1. surface step SiI2OC(CH3)(CHC(CH3)(O))* → I* + SiIOC(CH3)(CHC(CH3)(O))* on Sc/Si-terminated ScSi (010) (cell setting c < a < b): harmonic transition-state theory on rev-vdW-DF2 (remark: this method missed its lab check on barriers; further bonds break past the saddle) log10 k_fwd (s⁻¹) at 200 °C 11.2, log10 k_fwd (s⁻¹) at 300 °C 11.5, log10 k_fwd (s⁻¹) at 400 °C 11.7, log10 kb (s⁻¹ per site, unit coverages) at 300 °C 1.4
2. magnesium aluminum oxide spinel (Fd-3m), Pt interstitial: HSE06 nearest-neighbour Pt–O distance, charge state +2 1.89 Å, nearest-neighbour Pt–O distance, charge state +1 1.87 Å, nearest-neighbour Pt–O distance, charge state 0 1.90 Å
3. monoclinic HfO2 (P21/c), Be on Hf's site, charge -1, spin 1/2, about C1 symmetry: HSE06 (remark: this charge is never the stable one) combined contribution of all beryllium atoms to the net spin magnetisation 0.00 electrons, combined contribution of all hafnium atoms to the net spin magnetisation -0.03 electrons, combined contribution of all oxygen atoms to the net spin magnetisation 1.03 electrons
4. ruthenium metal (Fm-3m), compression ∥ [111], all other σij = 0: r2SCAN minimum Christoffel stiffness over all directions and polarizations (4% strain in compression) 118.2 GPa
5. Ir (Fm-3m), cleavage through a sheet of interstitial H in the (100) plane, 27.08 H per nm² or 2 per primitive cell of the plane, neutral cell, cut between atomic planes 1.92 Å apart: r2SCAN+rVV10 on r2SCAN geometries (remark: the guests by themselves already part the crystal) change in relaxed work of separation per H atom (bulk-to-surface segregation energy, negative if embrittling) -1.55 eV, relative change in relaxed work of separation with respect to the pure crystal -92.8 %
6. amorphous indium zinc oxide with an atomic In:Zn ratio of 2:1, Zn atom (bonded to 4 O; 3.75 Å from the defect) at an O vacancy (charge +2; the missing O was bonded to 1 In and 3 Zn; nearest metals Zn at 1.8 Å, Zn at 2.0 Å, In at 2.7 Å, Zn at 2.7 Å and In at 3.3 Å): LAK on r2SCAN geometries (remark: such values missed their lab check; a learned potential made the glass) ⁶⁷Zn C_Q -24.1 MHz
7. AlH3(N(CH3)3) adsorbed on CoAl(110) terminated by both Al and Co, precovered with 6.6 CO per square nanometre, in-plane cell area 0.91 nm²: r2SCAN+rVV10//rev-vdW-DF2 (remark: the same calculation in rev-vdW-DF2 missed its lab check on clean surfaces; the slab's lower magnetic state isn't used) surface binding energy of the adsorbate, Eb (negative if bound) -3.55 eV
8. diamond(111), with one H on each top C atom, etch step (*C)3CH + F(g) → (*C)3C• + HF(g) (F• taking H), 0.88 nm² cell: rev-vdW-DF2//r2SCAN+rVV10 (remark: r2SCAN+rVV10 missed its lab check on barriers; no saddle was found; semilocal DFT tends to lower or remove radicals' barriers) overall barrier height with desorption, max(Ej − Ei) for state j after state i 0.48 eV
9. hafnon (hafnium orthosilicate), substitutional N on the O site neighboring an O vacancy defect, charge +2, Cs symmetry, local vibrational mode: the only one, mainly a stretch of Si-N, in a phonon gap: HSE06 at r2SCAN's lattice (remark: its lab check passed, but had no case like this) harmonic vibrational frequency 813 1/cm
10. AlN(10-10) with NH2 on all top-layer Al sites and H on all top-layer N sites, one per site, recoil ejection of NH2 from the surface, NH2 recoiling as a unit along the outward normal, bound to the surface by 1 N–Al bond, its N initially 0.77 Å below the uppermost atom, 0.93 nm² supercell at 0 K: r2SCAN molecular dynamics (remark: not checked against measurements; the threshold for a recoil of one of its atoms alone could be quite different) energy threshold for recoil-induced ejection (E_thr) 5.24 eV, ratio of the threshold recoil energy Tth to the fixed-atom removal energy E_rem 1.12
11. α-quartz silicon dioxide, substitutional Zr on the Si site neighboring a Cu interstitial, charge +2, spin 1/2, about C1 symmetry, nucleus: O with 1 Si at 1.65 Å, 1 Zr at 2.03 Å and 1 Cu at 2.05 Å, 2.05 Å from the atom with the most spin: DD-PBE0 on HSE06 geometries Fermi contact hyperfine coupling a_iso of ¹⁷O -34.3 MHz, electron–nuclear dipolar coupling constant T for ¹⁷O (A∥ = A_iso + 2T) -8.42 MHz, nuclear quadrupole coupling constant of ¹⁷O 3.46 MHz, ∫(ρ↑ − ρ↓) dV over the atom's Voronoi cell 0.041 electrons
12. cobalt monosilicide (P213), migration of the S interstitial: RPBE on rescaled r2SCAN geometries (remark: not checked against measurements; the small cell strains the interstitial, raising its energy; the small cell strains the saddle, raising its energy) Em (3D diffusion, without ZPE) 0.37 eV, migration energy Em for three-dimensional diffusion including r2SCAN ZPE 0.35 eV